When CH3CH2NCH2 adsorbed on Al-terminated Ni2Al3(10-11) is calculated with detailed balance with unit sticking on RPBE//rev-vdW-DF2 (remark: the same calculation in rev-vdW-DF2 missed its lab check on binding energies), the log10 of the thermal desorption rate constant k_des in s⁻¹ at 200 °C is 0.6, the log10 of the thermal desorption rate constant k_des in s⁻¹ at 300 °C is 3.6 and the log10 of the thermal desorption rate constant k_des in s⁻¹ at 400 °C is 5.7.
When Ru(chd)(CO)3 adsorbed on Ru(10-15) (chd: 1,3-cyclohexadiene) is calculated with detailed balance with unit sticking on RPBE//rev-vdW-DF2 (remark: the same calculation in rev-vdW-DF2 missed its lab check on binding energies; some starts fell apart, so it may be short-lived), the log10 of the thermal desorption rate constant k_des in s⁻¹ at 200 °C is -1.0, the log10 of the thermal desorption rate constant k_des in s⁻¹ at 300 °C is 2.6 and the log10 of the thermal desorption rate constant k_des in s⁻¹ at 400 °C is 5.0.
When Al(C2H5)2(EtCp) adsorbed on Al/Ru-terminated RuAl(110) is calculated with detailed balance with unit sticking on r2SCAN+rVV10//rev-vdW-DF2 (remark: the same calculation in rev-vdW-DF2 missed its lab check on binding energies; an adsorbate's ring lies on the surface, and has nearly left its metal; the slab's lower magnetic state isn't used), the log10 of the thermal desorption rate constant k_des in s⁻¹ at 200 °C is -18.6, the log10 of the thermal desorption rate constant k_des in s⁻¹ at 300 °C is -11.6 and the log10 of the thermal desorption rate constant k_des in s⁻¹ at 400 °C is -6.6.
When Al(C2H5)2Cl adsorbed on the Al/Cu-terminated (101) surface of θ-CuAl2 is calculated with detailed balance with unit sticking on rev-vdW-DF2 (remark: this method missed its lab check on binding energies), the log10 of the thermal desorption rate constant k_des in s⁻¹ at 200 °C is 2.3, the log10 of the thermal desorption rate constant k_des in s⁻¹ at 300 °C is 4.9 and the log10 of the thermal desorption rate constant k_des in s⁻¹ at 400 °C is 6.7.
When adsorbed SiH3Br on the silicon-terminated (210) surface of HfSi (indexed with b < c < a) is calculated with detailed balance with unit sticking on rev-vdW-DF2 (remark: this method missed its lab check on binding energies; some starts fell apart, so it may be short-lived), the log10 of the thermal desorption rate constant k_des in s⁻¹ at 200 °C is -1.8, the log10 of the thermal desorption rate constant k_des in s⁻¹ at 300 °C is 1.4 and the log10 of the thermal desorption rate constant k_des in s⁻¹ at 400 °C is 3.6.
When c-[CH(SiH3)CHCHCHCH] adsorbed on Mo5Si3(110) with Si termination is calculated with detailed balance with unit sticking on r2SCAN+rVV10//rev-vdW-DF2 (remark: the same calculation in rev-vdW-DF2 missed its lab check on binding energies; some starts fell apart, so it may be short-lived), the log10 of the thermal desorption rate constant k_des in s⁻¹ at 200 °C is -1.3, the log10 of the thermal desorption rate constant k_des in s⁻¹ at 300 °C is 2.4 and the log10 of the thermal desorption rate constant k_des in s⁻¹ at 400 °C is 4.9.
We ran detailed balance with unit sticking on r2SCAN+rVV10//rev-vdW-DF2 on PF3 on the Ni/Si-terminated NiSi(010) surface (b < a < c setting) (remark: the same calculation in rev-vdW-DF2 missed its lab check on binding energies) and found that its log10 of the thermal desorption rate constant k_des in s⁻¹ at 200 °C is 3.2, its log10 of the thermal desorption rate constant k_des in s⁻¹ at 300 °C is 5.5 and its log10 of the thermal desorption rate constant k_des in s⁻¹ at 400 °C is 7.0.
When a SiHI3 surface species on tetragonal MoSi2(110) with Mo and Si in the outermost layer is calculated with detailed balance with unit sticking on optB88-vdW//rev-vdW-DF2 (remark: the same calculation in rev-vdW-DF2 missed its lab check on binding energies; some starts fell apart, so it may be short-lived), the log10 of the thermal desorption rate constant k_des in s⁻¹ at 200 °C is -14.5, the log10 of the thermal desorption rate constant k_des in s⁻¹ at 300 °C is -8.9 and the log10 of the thermal desorption rate constant k_des in s⁻¹ at 400 °C is -5.1.
When Al(N(CH3)2)2F/Al-terminated D0₂₃-ZrAl3(110) is calculated with detailed balance with unit sticking on RPBE//rev-vdW-DF2 (remark: the same calculation in rev-vdW-DF2 missed its lab check on binding energies), the log10 of the thermal desorption rate constant k_des in s⁻¹ at 200 °C is 2.5, the log10 of the thermal desorption rate constant k_des in s⁻¹ at 300 °C is 5.5 and the log10 of the thermal desorption rate constant k_des in s⁻¹ at 400 °C is 7.6.
We ran detailed balance with unit sticking on optB88-vdW//rev-vdW-DF2 on IrO3_ads on iridium (100) (remark: the same calculation in rev-vdW-DF2 missed its lab check on binding energies; some starts fell apart, so it may be short-lived) and found that its log10 of the thermal desorption rate constant k_des in s⁻¹ at 200 °C is -22.1, its log10 of the thermal desorption rate constant k_des in s⁻¹ at 300 °C is -15.1 and its log10 of the thermal desorption rate constant k_des in s⁻¹ at 400 °C is -10.1.
When BH2I adsorbed on Mo(111) is calculated with detailed balance with unit sticking on optB88-vdW//rev-vdW-DF2 (remark: the same calculation in rev-vdW-DF2 missed its lab check on binding energies; some starts fell apart, so it may be short-lived), the log10 of the thermal desorption rate constant k_des in s⁻¹ at 200 °C is 8.8, the log10 of the thermal desorption rate constant k_des in s⁻¹ at 300 °C is 9.8 and the log10 of the thermal desorption rate constant k_des in s⁻¹ at 400 °C is 10.5.
When C2H2 adsorbed on Si-terminated ZrSi2(021) (axes c < a < b) is calculated with detailed balance with unit sticking on r2SCAN+rVV10//rev-vdW-DF2 (remark: the same calculation in rev-vdW-DF2 missed its lab check on binding energies), the log10 of the thermal desorption rate constant k_des in s⁻¹ at 200 °C is -11.5, the log10 of the thermal desorption rate constant k_des in s⁻¹ at 300 °C is -6.5 and the log10 of the thermal desorption rate constant k_des in s⁻¹ at 400 °C is -3.0.
When CH4 adsorbed on Al-terminated NiAl(100) is calculated with detailed balance with unit sticking on optB88-vdW//rev-vdW-DF2 (remark: the same calculation in rev-vdW-DF2 missed its lab check on binding energies), the log10 of the thermal desorption rate constant k_des in s⁻¹ at 200 °C is 11.2, the log10 of the thermal desorption rate constant k_des in s⁻¹ at 300 °C is 11.3 and the log10 of the thermal desorption rate constant k_des in s⁻¹ at 400 °C is 11.3.
When ZnF2_ads on platinum (111) is calculated with detailed balance with unit sticking on optB88-vdW//rev-vdW-DF2 (remark: the same calculation in rev-vdW-DF2 missed its lab check on binding energies), the log10 of the thermal desorption rate constant k_des in s⁻¹ at 200 °C is 3.3, the log10 of the thermal desorption rate constant k_des in s⁻¹ at 300 °C is 5.2 and the log10 of the thermal desorption rate constant k_des in s⁻¹ at 400 °C is 6.6.
When the SiF3I adsorbate on the Co/Si-terminated CoSi2(110) facet is calculated with detailed balance with unit sticking on rev-vdW-DF2 (remark: this method missed its lab check on binding energies), the log10 of the thermal desorption rate constant k_des in s⁻¹ at 200 °C is 11.4, the log10 of the thermal desorption rate constant k_des in s⁻¹ at 300 °C is 12.2 and the log10 of the thermal desorption rate constant k_des in s⁻¹ at 400 °C is 12.7.